With r²SCAN+rVV10, we obtain for one Sn atom on freestanding graphene containing a 55-77 Stone-Wales defect (relaxed adsorption geometry) a Bader charge of Sn of 0.77 e, a Hirshfeld moment of Sn of 0.00 μB, a net spin moment of 0 μB and a shortest Sn-C distance of 2.29 Å. With r2SCAN, we obtain for O trapped at a vacancy of Ir in IrSi (Pnma) (O next to 2 Si and 1 Ir) (remark: rough, from a coarse k-mesh) a relaxation volume of 1.3 Å³. With transition-state theory on r²SCAN+rVV10, we obtain for the reaction H2 → H* + H* (on the surface's metal atoms) on (2×1) oxygen-covered Mo(110) surface (½ ML in threefold sites) (at a gas pressure of 10 Pa, in a 1.12 nm² simulation cell) (remark: this method missed its lab check on barriers) a log10 of the reverse rate constant in s⁻¹ (250 °C) of 5.3 and a log10 of the reaction probability per collision (250 °C) of -1.5. With r²SCAN on r²SCAN+rVV10 geometries, we obtain for one He atom in amorphous Al2O3 network (most favorable site in one cell, center to nearest glass atom 2.34 Å before insertion, shortest contact after insertion 2.36 Å for He–Al) (remark: not checked against measurements; a learned potential made the glass) a solution energy (from the free gas, negative if bound) of 0.29 eV. Calculations on gaseous MoOClBr (name: bromochlorooxomolybdenum) with CCSD(T)//ωB97X-D3(BJ) (remark: not checked against measurements) yield a vertical ionization energy of 9.24 eV, an adiabatic ionization energy of 9.07 eV, a vertical electron affinity of 2.06 eV, an adiabatic electron affinity of 2.19 eV and an anion vertical detachment energy of 2.22 eV. With DD-r²SCAN, we obtain for the As_{Si}-Va_{C} associate in 4H-silicon carbide (on a hexagonal Si lattice site and a quasi-cubic C lattice site, total spin moment 0 μB in the +3 charge state and 1 μB in the +2 charge state) (remark: the pair isn't bound at some charges; such values missed their lab check) an emission width at 0 K (electron capture at charge +3) of 0.36 eV. With B3LYP-D4/C-PCM with no outer waters, we obtain for [Ir(OH)2(H2O)4]+ in aqueous media (oct., spin mult. 1) a highest harmonic wavenumber of 3784 cm-1. With HSE06-D3(BJ)//r²SCAN+rVV10 with a ωB97M-V cluster correction, we obtain for the etch step (*Ge)2(*GeCl)SiCl + HCl(g) → (*Ge)(*GeCl)SiCl2 + *GeH (HCl breaking the Si-Ge back bond) on Cl-covered Si0.5Ge0.5(100) surface (2×1, 1 Cl on each dimer atom) (at the silicon atom that originally has one 2.04 Å Si-Cl bond and 2.38, 2.39 and 2.46 Å Si-Ge bonds, losing the 2.38 Å bond, 1.22 nm² per cell) (remark: not checked against measurements; one random arrangement of the alloy) an adsorption energy before reaction (negative if bound) of -0.16 eV and a reaction energy (from the separated reactants to the product) of 0.28 eV. Calculations on an In atom (with a share of the trapped electrons; neighbours O at 2.07, 2.22, 2.32, 2.58 and 2.60 Å; nearest metal Ga at 2.69 Å; 1.82 Å from the defect) at an O vacancy (charge 0; the missing O was bonded to 2 In and 1 Ga; nearest metals Ga at 1.2 Å, In at 1.8 Å, In at 2.6 Å, Ga at 3.3 Å and Zn at 3.6 Å) in amorphous InGaZnO4 of low density (5.53 g/cm³) with r2SCAN (remark: not checked against measurements; a learned potential made the glass; with the core hole its sign may differ) yield an initial-state In 1s binding-energy shift (relative to its element's mean in the defect-free film) of 0.06 eV and an initial-state In 1s binding-energy shift (relative to the same atom without the defect) of 0.25 eV. With r2SCAN, we obtain for C at the Σ11 (332) symmetric tilt boundary about [1-10] in fcc Cu (interstitial segregant, 0.83 atoms/nm² of boundary) a shortest C-Cu distance of 2.05 Å, a Bader charge of the C solute of -1.03 e and an expansion normal to the boundary, relative to the clean one of 0.03 Å. With PBE0-D3(BJ)//ωB97X-D3(BJ), we obtain for the gas-phase dissociative electron attachment e⁻ + SiMeCl2 → SiMeCl⁻ + Cl (remark: not checked against measurements) a thermochemical threshold energy at 0 K of 2.59 eV. Calculations on the gas-phase reaction AlCl2Br → AlClBr + Cl with a collision-limit estimate on ωB97M(2)//PBE0-D3(BJ) (remark: not checked against measurements) yield a log10 of an upper bound on the high-pressure rate constant in s⁻¹ (200 °C) of -35.5, a log10 of an upper bound on the high-pressure rate constant in s⁻¹ (300 °C) of -26.3 and a log10 of an upper bound on the high-pressure rate constant in s⁻¹ (400 °C) of -19.9. Calculations on S-substituted CoSi2(111) (Si-terminated, one Si → S, site depth 1.5 Å) with rev-vdW-DF2 yield a height of S above the clean surface's top atoms of -1.43 Å, a displacement of S from the lattice site of 0.03 Å, a distance from S to the nearest Co of 2.22 Å, a Bader charge of S of -0.58 e and a largest displacement of a host atom of 0.13 Å. Calculations on O migration by the interstitial mechanism in PtAl2 (Fm-3m) with r²SCAN+rVV10 on rescaled r²SCAN geometries (remark: not checked against measurements; a lower, broken-up form of the interstitial isn't counted) yield a migration barrier for diffusion in three dimensions (without zero-point energy) of 0.23 eV and a migration barrier for diffusion in three dimensions (with zero-point energy from r2SCAN) of 0.21 eV. Calculations on the etch step (*Si)2SiBr2 + H(g) → (*Si)SiHBr2 + *Si• (H• breaking the Si-Si back bond; once the site has reacted with 1 Br2) on dimer-reconstructed Si(100)-(2×1) surface with each dimer atom capped by one Br (1.18 nm² surface cell) with RPBE//r²SCAN+rVV10 (remark: not checked against measurements; includes the strain of a crowded layer; one ligand starts as a bridge to another atom; other bonds change too) yield a reaction energy (from the separated reactants to the product) of -1.92 eV. With r²SCAN+rVV10 on rescaled PBEsol geometries, we obtain for the (5 -1 1) face of aluminum (Al) (No. 225) (vicinal to (100), no surface reconstruction) (remark: not checked against measurements) a work function of 4.33 eV. Calculations on the Ru_{i} defect in monoclinic hafnia (spin-polarized, total moment 2 μB at charge state +4 and 1 μB at charge state +3) with DD-r²SCAN (remark: an unsure charge correction; the host also self-traps holes; such barriers missed their lab check, and real ones can be far lower) yield a classical capture barrier from the configuration-coordinate curves (hole capture at charge +3) of 0.06 eV and a Marcus capture barrier (hole capture at charge +3) of 0.04 eV. With HSE06-D3(BJ)//r²SCAN+rVV10, we obtain for the reaction O-H* + Hf(NMe2)4 → O-Hf(NMe2)3* + HNMe2 (Hf(NMe2)4 = tetrakis(dimethylamido)hafnium) at a full inhibitor layer of benzotriazole (bound by benzotriazole + OH* → C6H4N3* + H2O; 2.1 per nm²) on amorphous SiO2 surface bearing 4.1 OH groups per nm² (1.45 nm² supercell) (remark: not checked against measurements; one patch of a glass that a learned potential made; the slab has a lower form) a transition-state energy (relative to the separated reactants) of -0.29 eV, an activation barrier (from the adsorbed state) of 0.66 eV, a reaction energy (from the separated reactants to the adsorbed products) of -1.99 eV and a reaction energy (from the separated reactants to the separated products) of -1.44 eV. With LAK on r²SCAN geometries, we obtain for an O atom (bonded to 2 Ga and 1 Zn at 1.82 to 1.94 Å) in amorphous Ga-Zn mixed oxide with a molar Ga-to-Zn ratio of 1:2 (pristine structure from quench run 2) (remark: such values missed their lab check; a learned potential made the glass) a quadrupole coupling C_Q of ¹⁷O of 4.26 MHz. With r2SCAN, we obtain for germanium impurity atoms dissolved in ruthenium aluminide (RuAl) (No. 221) (chemical-potential range limited by precipitation of the pure elements or by vacancies forming spontaneously, without other compounds as competing phases) (remark: this method missed its lab check; this route is in doubt) an equilibrium activation energy of diffusion by Ru vacancies, from its most stable site (Ru-rich) of 5.20 eV, an equilibrium activation energy of diffusion by Al vacancies, from its most stable site (Ru-rich) of 5.57 eV, an equilibrium activation energy of diffusion by Ru vacancies, from its most stable site (Al-rich) of 2.02 eV and an equilibrium activation energy of diffusion by Al vacancies, from its most stable site (Al-rich) of 8.08 eV. With HSE06, we obtain for the Au_{Zn} defect in wurtzite zinc oxide (No. 186) (charge 0, spin 1/2, about Cs symmetry, nucleus: O with 4 Zn at 1.98 Å, 3.23 Å from the atom with the most spin) (remark: rough, as it's sensitive to the k-mesh) an isotropic ¹⁷O hyperfine coupling a of -5.75 MHz and an axial ¹⁷O hyperfine coupling b (A∥ = a + 2b) of -1.35 MHz. With HSE06 ΔSCF, we obtain for an O atom (bonded to 2 Si at 1.64 to 1.67 Å with an angle of 141°; 3.4 Å from the defect's centre; 1.0 Å into the amorphous SiO2 from the Si/SiO2 interface at the channel's upper face) at a Si dangling bond (backed by three Si) (charge 0; spin moment 1 μB; 0.6 Å into the Si from the Si/SiO2 interface at the channel's upper face) in a stack of HfO2/SiO2/Si(001) (remark: atoms' shifts narrowly missed their lab check; one small model of the interface; the mean of any spin-split line) a core-level O 1s binding-energy shift (relative to the mean line inside the amorphous SiO2 on the channel's upper face without the defect) of -0.66 eV. Calculations on the reactant complex of the gas-phase abstraction Rh(Me-amd)(CO)2 + H → Rh(CH3NC(CH2)NCH3)(CO)2 + H2 (doublet; Me-amd: N,N'-dimethylacetamidinate) with ωB97X-D3(BJ) yield an entropy at 298 K and 1 bar relative to the separated reactants of -105.6 J/(mol K), a Rh-H distance (additional bond between the two reactants) of 1.63 Å, a Rh-H Mayer bond order (additional bond between the two reactants) of 0.86, a total Hirshfeld charge on the first reactant's atoms of 0.12 e and a net spin population on the first reactant's atoms of 0.81. With DD-PBE0, we obtain for oxygen vacancy in amorphous In–Ga–O (In:Ga = 1:1) (Fermi level at the conduction band edge, relative to ½O2) (remark: a learned potential made the glass; not checked against measurements) a standard deviation over sites of the formation energy (charge +2) of 0.77 eV.